Calculated properties

cubic gallium phosphide, oxygen-hydrogen pair (O_P–H_i), defect charge of +2 / DFT-r2SCAN / q_Bader(P) averaged over 2 atoms 3.8 Å from the defect center -0.80 e / q_Bader(P) averaged over 2 atoms 3.9 Å from the defect center -0.79 e / q_Bader(P) averaged over 2 atoms 4.1 Å from the defect center -0.78 e / Bader partial charge q on one phosphorus atom lying 4.7 Å from the defect center -0.78 e
monoclinic zirconia, gold incorporated on the zirconium sublattice, spin-polarized, total moment 1 μB at charge state -2 and 0 μB at charge state -3, not the lowest-energy structure but a metastable one at charge state -2 / DFT-r2SCAN (remark: it has rearranged away from the named sites; such values missed their lab check) / Franck–Condon relaxation energy in charge state -2 after a vertical transition from charge state -3 1.41 eV / Franck–Condon relaxation energy in charge state -3 after a vertical transition from charge state -2 1.62 eV
solid Os(C7H10)(C6H6) (C7H10 has SMILES CC1=CCCC=C1), hypothetical molecular crystal, packing as in the Ru analogue, space group P212121, 4 formula units per primitive cell / rev-vdW-DF2 / Γ-point frequency of the lowest optical branch 20 cm-1
Al/Cu(110) (single adatom, 1.5% biaxial tensile strain) / r2SCAN+rVV10 (remark: this method missed its lab check on metal adatoms) / adatom adsorption energy, E_ads = E(slab+atom) − E(slab) − E(atom) -4.088 eV
reaction of Mo(CH3O)2Cl3 with CH3OH to form Mo(CH3O)3Cl2 and HCl in the gas phase / r2SCAN-D4//ωB97X-D3(BJ) (remark: the same calculation in ωB97M-V missed its lab check on activation energies; the saddle lies below the separated products) / enthalpy of the doublet transition state relative to the separated reactants at 298 K -25.5 kJ/mol
Pt in Fm-3m, open step along [11-2] on the (111) surface, unreconstructed, one layer high, from the vicinal (465) surface with terraces 13.8 Å wide / DFT-PBEsol (remark: such dipoles came out smaller than the few measured ones) / step dipole moment per repeat unit (positive when it reduces the work function) 0.213 D
MgO in Fm-3m, B on Mg's site next to a vacancy of O, charge +2, spin 1/2, about Cs symmetry, nucleus: O with 6 Mg at 2.07 to 2.15 Å, 3.69 Å from the atom with the most spin / DFT-HSE06 / integrated p spin density inside the atomic PAW sphere 0.013 electrons
the reaction CH3CH2I* → C2H5* + I* on Ir(111) precovered with 1.9 (Cp) per nm², 1.61 nm² cell / RPBE//rev-vdW-DF2 (remark: not checked against measurements; the layer has a lower arrangement that the search missed) / reaction energy with each species adsorbed separately -0.93 eV
excess Ir atom in non-crystalline SrTiO3, EF − E_VBM = Eg/2 / DFT-r2SCAN (remark: not checked against measurements; a learned potential made the glass) / energetically favoured charge state 1 e
low-cristobalite SiO2 (101) facet terminated by single silanols at 4.9/nm², O atom (in C4H12NO3Si; bonded to 2 O; accepting an H bond from O) of the adsorbed product of the step O-SiH2(NHtBu)* + O3 → O-SiH(NHtBu)(OOOH)* (earlier: SiH2(NHtBu)2 binds at O-H and loses NHtBu as tBuNH2), areal coverage of 0.61 per square nanometer / PBEsol ΔSCF on r2SCAN+rVV10 geometries (remark: not checked against measurements; the product may have lower forms; less sure, as electrons probably drifted into a level that the hole pulls down) / core-level O 1s binding-energy shift relative to O bonded to 2 O in gaseous O3 -6.17 eV
the reaction Hf(NH3)Br3* → Hf(NH3)Br2* + Br* on Hf/N-terminated HfN(100) / harmonic transition-state theory on r2SCAN+rVV10//rev-vdW-DF2 (remark: the same calculation in rev-vdW-DF2 missed its lab check on barriers) / log10(kf/s⁻¹) at 200 °C 9.3 / log10(kf/s⁻¹) at 300 °C 9.9 / log10(kf/s⁻¹) at 400 °C 10.3 / log10 kb (s⁻¹ per site, unit coverages) at 300 °C 8.9
adsorbate-free Al(111), band of the rock of CH2 bonded to C and Ru (mixed with the rock of CH3 bonded to C; twist of CH2 bonded to C and Ru; the lower in wavenumber of 2 such; one mode per cell) at the reacting site after the step Ru(dmbd)(CO)3 → Ru(dmbd)(CO)2* + CO* (dmbd = 2,3-dimethylbutadiene), supercell cross-section 1.1 nm² / r2SCAN+rVV10 (remark: not checked against measurements; the product may have lower forms) / IR intensity per cell with the field normal to the surface 0.2 km/mol
Ir-substituted W(100) (one host atom replaced in the top layer) / rev-vdW-DF2 (remark: this method missed its lab check on pure metals) / energy to replace one tungsten atom with iridium using the elemental solids as reservoirs -1.06 eV / segregation energy relative to the equivalent site 4.6 Å below the surface (negative if this site is favored) -1.53 eV
pristine monoclinic HfO2(001), C atom (bonded to 3 H and Si; one of 3 alike) of intact adsorbed SiMe3Cl, areal coverage of 0.95 per square nanometer / PBEsol ΔSCF on r2SCAN+rVV10 geometries (remark: its lab check passed, but had no case like this; the surface is metastable, as it has a lower form; at best metastable, as a reacted form is lower; a bond of the surface opens) / C 1s core ionization energy (relative to the vacuum level of the surface with no adsorbate, calibrated using one experimental peak) 290.38 eV
first transition state in the aqueous oxidation of the Si-C bond of Si(OH)F2-CH2SiH3 (a cluster model of SiC or SiCO) by H2O2 with F⁻, 3 further explicit waters, etchant at 1 mol/L, its parts already together, multistep oxidation; at this point: Si-F forms / ωB97M-V/SMD//B3LYP-D4 / Wiberg bond order between the central Si and the leaving C 0.80 / partial charge on the central Si from IAO population analysis 1.91 e / IAO charge on the leaving C -1.14 e / forming-bond Si–F Wiberg index 0.16
otherwise unpassivated AlSb(110) surface, reaction H2(g) + Cl* → H* + HCl(g) (exchange with a surface group; the molecule's H atom bonds to the surface group's Cl atom, and the rest of the molecule stays on the surface) at a surface Al atom, H adsorbed on a neighbouring Sb atom, 1.61 nm² slab cell / transition-state theory on rev-vdW-DF2//r2SCAN+rVV10 (remark: not checked against measurements) / decadic logarithm of the rate per available site in 1/s, from the gas phase over the barrier, at 1 Torr and 400 °C -8.4 / decadic logarithm of the rate per available site in 1/s, from the gas phase over the barrier, at 1 Torr and 550 °C -6.1 / decadic logarithm of the rate per available site in 1/s, from the gas phase over the barrier, at 1 Torr and 700 °C -4.5
sapphire (alumina), yttrium-zinc pair (Y_Al–Zn_Al), charge 0, spin 1/2, about C1 symmetry, nucleus: Zn with 5 O at 1.90 to 2.24 Å, part of the defect, 2.42 Å from the atom with the most spin / DFT-HSE06 (remark: the isotropic part lacks core polarization) / zinc-67 hyperfine interaction along the principal axis of weakest coupling -11.1 MHz / middle ⁶⁷Zn A-tensor principal value (ordered by magnitude) -13.1 MHz / principal component of A(⁶⁷Zn) with the largest absolute value -19.3 MHz
V_O near the Al2O3/InP(001) interface (In-terminated InP), 0.7 Å into the amorphous Al2O3 from interface 2, the lower cation-terminated (001) face of InP against Al2O3, at a site bonded to 2 Al + 1 In, Fermi level at the VBM of InP, against O2 molecules / DFT-HSE06 (remark: one site in one model; a lower structure may be missing; not checked against measurements) / formation energy for a defect charge of +2 4.38 eV
GaMe3 adsorbed on GaN(0001), with H on three in four of the top Ga atoms, molecular adsorbate, areal density 0.95 nm⁻² / r2SCAN+rVV10 (remark: the slab has an unscreened polarization field; at best metastable, as a reacted form is lower in r2SCAN+rVV10; a bond of the surface opens) / deformation energy of the substrate 0.97 eV / adsorbate deformation energy 1.55 eV / interaction energy between the distorted adsorbate and distorted surface -3.76 eV / dispersion component of the adsorption energy from the nonlocal correlation functional -0.50 eV
the reaction Ru(PhEt)(chd)* → Ru(PhEt)* + chd* on Ru(10-15) precovered with 5.9 NH per nm², 1.69 nm² cell, PhEt: ethylbenzene, chd: 1,3-cyclohexadiene / optB88-vdW//rev-vdW-DF2 (remark: the same calculation in rev-vdW-DF2 missed its lab check on clean surfaces' barriers; a bond is so stretched that an adsorbate may be little more than its pieces; the layer rearranges into a higher form than its reference, and a lower one may exist; an adsorbate's ring lies on the surface, and has nearly left its metal; it may split as it lands; the search may have missed a lower arrangement of the layer; no saddle, as the path falls straight to the products; the top lies below the separated reactants or products) / energy barrier of the proposed pathway from the adsorbed reactant -0.07 eV
O_i near the a-HfO2/a-In2O3 interface, 1.7 Å into the amorphous HfO2 from interface 2, bonded to 2 In + 1 O at charge +2, bonded to 2 Hf + 1 In at charge -2 / HISS (remark: one site in one model; not converged with the cell's size; its depth differs with its charge; the same calculation in HSE06 missed its lab check) / effective U for charge state +1 0.08 eV
dimerized Si(100) slab (2×1 reconstruction, one terminal H per dimer atom), band of the antisymmetric deformation of CH3 bonded to C (mixed with the scissor of CH2 bonded to C and N; 15 modes per cell) at the reacting site after the step Si-H* + Hf(NEt2)4 → Si-Hf(NEt2)3* + HNEt2, supercell cross-section 1.2 nm² / r2SCAN+rVV10 (remark: the product may have lower forms) / proportion of the band due to the named motion 68 %
amorphous indium gallium zinc oxide with an atomic ratio of In:Ga:Zn = 3:1:1, O atom (neighbours Zn at 1.98 Å (which has 5 O), Zn at 2.08 Å (6 O), In at 2.14 Å (5 O), In at 2.18 Å (5 O)), undefected host, quenched structure no. 8 / DFT-r2SCAN (remark: not checked against measurements; a learned potential made the glass) / initial-state O 1s core-level binding energy shift relative to the O average in the defect-free film -0.25 eV
β-Si3N4(10-10) with 4.5 NH2/nm² and 4.5 NH/nm², band of the wag of NH2 bonded to Hf and Si (mixed with the twist of NH2 bonded to Hf and Si; one mode per cell) at the reacting site after the step N-H* + HfCl4 → N-HfCl3* + HCl, supercell cross-section 1.3 nm² / r2SCAN+rVV10 (remark: not checked against measurements; the product may have lower forms) / IR intensity per cell with the field normal to the surface 31 km/mol